Formula  Space group  Theory  Result
Li2HfTiPt2In2  P-4m2  r2SCAN  avg. Bader charge (Li) 0.84 e; avg. Bader charge (Hf) 1.57 e; avg. Bader charge (Ti) 1.37 e; avg. Bader charge (Pt) -2.28 e; avg. Bader charge (In) -0.03 e
PdAgSb4  P21/c  r2SCAN  avg. Bader charge (Pd) -0.53 e; avg. Bader charge (Ag) -0.23 e; avg. Bader charge (Sb) 0.19 e
MnTaO4  C2/m, #12  r2SCAN+U  avg. Bader charge (Mn) 1.89 e; avg. Bader charge (Ta) 3.00 e; avg. Bader charge (O) -1.22 e
NiCu  Cm, #8  r2SCAN  avg. Bader charge (Ni) -0.03 e; avg. Bader charge (Cu) 0.03 e
NH4CN7  P2_1, #4  r2SCAN+rVV10  avg. Bader charge (C) 1.52 e; avg. Bader charge (H) 0.50 e; avg. Bader charge (N) -0.44 e
HfNb2Cr8Al  R3m  r2SCAN  avg. Bader charge (Hf) 1.27 e; avg. Bader charge (Nb) 0.75 e; avg. Bader charge (Cr) -0.45 e; avg. Bader charge (Al) 0.80 e
Sc6RuIn2  P-62m, #189  r2SCAN  avg. Bader charge (Sc) 1.32 e; avg. Bader charge (Ru) -3.45 e; avg. Bader charge (In) -2.24 e
KHgPS4  P2_1/m, #11  r2SCAN+rVV10  avg. Bader charge (K) 0.85 e; avg. Bader charge (Hg) 0.69 e; avg. Bader charge (P) 1.63 e; avg. Bader charge (S) -0.79 e
LiTl2PbBr5  Cmc21  r2SCAN+rVV10  avg. Bader charge (Li) 0.90 e; avg. Bader charge (Tl) 0.69 e; avg. Bader charge (Pb) 1.19 e; avg. Bader charge (Br) -0.69 e
GdPdGe  Pmmn  r2SCAN  avg. Bader charge (Gd) 1.59 e; avg. Bader charge (Pd) -0.96 e; avg. Bader charge (Ge) -0.63 e
FrGdW2O8  C2/c, #15  r2SCAN+U  avg. Bader charge (Fr) 0.91 e; avg. Bader charge (Gd) 2.28 e; avg. Bader charge (W) 3.13 e; avg. Bader charge (O) -1.18 e
He (helium)  Fm-3m, #225  r2SCAN+rVV10  avg. Bader charge (He) 0.00 e
Sc5In6  Immm, #71  r2SCAN  avg. Bader charge (Sc) 1.34 e; avg. Bader charge (In) -1.11 e
Rh5Ir2Pt5  C2/m  r2SCAN  avg. Bader charge (Rh) 0.17 e; avg. Bader charge (Ir) 0.04 e; avg. Bader charge (Pt) -0.18 e
SrCl6F2  P-1  r2SCAN+rVV10  avg. Bader charge (Sr) 1.73 e; avg. Bader charge (Cl) -0.02 e; avg. Bader charge (F) -0.81 e
ScInO  R-3m  r2SCAN  avg. Bader charge (Sc) 1.87 e; avg. Bader charge (In) -0.46 e; avg. Bader charge (O) -1.41 e
Na4Pt3O8  R-3m  r2SCAN  avg. Bader charge (Na) 0.87 e; avg. Bader charge (Pt) 1.55 e; avg. Bader charge (O) -1.02 e
TlAgCu2F8  I422, #97  r2SCAN+U  avg. Bader charge (Tl) 2.00 e; avg. Bader charge (Ag) 0.85 e; avg. Bader charge (Cu) 1.42 e; avg. Bader charge (F) -0.71 e
C10H11NOS  P-1, #2  r2SCAN+rVV10  avg. Bader charge (C) 0.17 e; avg. Bader charge (H) 0.06 e; avg. Bader charge (O) -1.26 e; avg. Bader charge (N) -1.27 e; avg. Bader charge (S) 0.23 e
MnNiRhZn  F-43m, #216  r2SCAN  avg. Bader charge (Mn) 0.75 e; avg. Bader charge (Ni) -0.23 e; avg. Bader charge (Rh) -0.82 e; avg. Bader charge (Zn) 0.30 e
Li2CoCr2O6  C2/m  r2SCAN+U  avg. Bader charge (Li) 0.91 e; avg. Bader charge (Co) 1.46 e; avg. Bader charge (Cr) 1.94 e; avg. Bader charge (O) -1.19 e
Cd(H2PO3)2·H2O  P-1  r2SCAN+rVV10  avg. Bader charge (Cd) 1.47 e; avg. Bader charge (H) 0.25 e; avg. Bader charge (P) 3.66 e; avg. Bader charge (O) -1.47 e
LiMoO2(AsO4)  P2_1, #4  r2SCAN  avg. Bader charge (Li) 0.92 e; avg. Bader charge (Mo) 2.84 e; avg. Bader charge (As) 2.88 e; avg. Bader charge (O) -1.11 e
CsBiZn2Br8  R-3  r2SCAN+rVV10  avg. Bader charge (Cs) 0.87 e; avg. Bader charge (Bi) 1.55 e; avg. Bader charge (Zn) 1.02 e; avg. Bader charge (Br) -0.56 e